formula	symmetry	functional	remark	highest Γ-point phonon frequency [1/cm]
Ru2PtNi	Pmmm	DFT-PBEsol	without LO-TO splitting	237